Crystal  Space group  System  Functional  Remark  Result
Ge–H oxidation reaction between the germanium model cluster GeH(GeH₃)F-H and H₂O₂ in water  -  3 further explicit waters, etchant at 1 mol/L, multistep oxidation  r2SCAN-D4/SMD//B3LYP-D4  this method missed its lab check  Gibbs energy change ΔG for forming the prereaction complex from the separated reactants at 25 °C 24.9 kJ mol⁻¹; ΔG of the adduct intermediate with respect to the separate reactants at 25 °C 55.1 kJ mol⁻¹; ΔG(TS2) vs. separated reactants (H–O forming, Ge–H and O–O breaking, 25 °C) 101.1 kJ mol⁻¹; free energy of the product complex with respect to the isolated reactants at 25 °C -362.1 kJ mol⁻¹
GaInZnO₄  R3m, no. 160  substitutional Mn impurity at the Zn site (Mn(Zn))  DFT-HSE06  this method missed its lab check  most positive stable charge 3 e; lowest value of q among the stable charge states 0.00 e
vacuum-separated Hf₀.₅Zr₀.₅O₂ (101) slab containing 5 cation planes and constructed from the tetragonal structure (space group P42/nmc)  -  indexed on a 3.6 × 3.6 × 5.2 Å cell, Hf and Zr in alternate planes, in-plane lattice relaxed, with areas as cut, bare  r2SCAN+rVV10  not checked against measurements; the k-mesh can miss a band edge  ionization potential (IP) at the face with the higher vacuum level 7.46 eV; ionization energy (IE) on the side with the lower vacuum energy 7.32 eV; χ (face with higher E_vac) 3.00 eV; electron affinity relative to the lower of the film's two vacuum levels 2.87 eV; calculated bandgap (counting any surface states) 4.5 eV
Si(111), with one Cl on each top Si atom  -  etch step (*Si)2SiCl2 + HCl(g) → (*Si)SiCl3 + *SiH (HCl breaking the Si-Si back bond; once the site has reacted with 1 HCl), 1.15 nm² cell  ωB97M-V//r2SCAN+rVV10  not checked against measurements; includes the strain of a crowded layer  pre-reaction adsorption energy, negative for a bound state -0.15 eV; energy change from the separated reactants to the product -0.01 eV
intermediate in the aqueous cleavage of the Si-O bond of Si(OH)3-OH by HF2⁻  -  1 further explicit water, etchant at 1 mol/L, associative path; at this point: adduct  ωB97M-V/SMD//B3LYP-D4  -  Wiberg index of the scissile Si–O bond to the leaving group 0.49; intrinsic atomic orbital (IAO) charge on the Si center 1.92 e; IAO-derived partial atomic charge on the O being displaced -0.82 e; Wiberg bond index of the newly formed Si–F bond 0.48
isolated system of one neutral titanium atom and one neutral lead atom  -  lowest electronic state found, positive if the Pb end is positive  scalar-relativistic r2SCAN  -  dipole moment at R = 0.3 Å 2.18 D; dipole moment at R = 0.35 Å 2.25 D; dipole moment at R = 0.4 Å -0.44 D; dipole moment at R = 0.45 Å -1.00 D; dipole moment at R = 0.5 Å -1.51 D; dipole moment at R = 0.6 Å -4.25 D
Cd₂Lu  P6/mmm, no. 191  -  DFT-r2SCAN  the lattice has imaginary phonons at 295 K in one or more functionals  a-axis length 4.8725 Å; c-axis length 3.3672 Å
amorphous indium gallium oxide with an atomic In:Ga ratio of 1:1  -  In atom (bonded to 5 O and 1 H; to 6 O without the defect; 1.97 Å from the defect) at an O vacancy holding two H (charge 0; as two H on metals; the missing O was bonded to 1 In and 2 Ga; nearest metals Ga at 1.8 Å, In at 2.1 Å, Ga at 2.9 Å, Ga at 3.0 Å and Ga at 3.3 Å)  LAK on r2SCAN geometries  such values missed their lab check, which had only other elements; a learned potential made the glass; includes a lasting rearrangement of the glass; the sign means little, as η is near 1  ¹¹⁵In NMR quadrupolar coupling parameter C_Q -205 MHz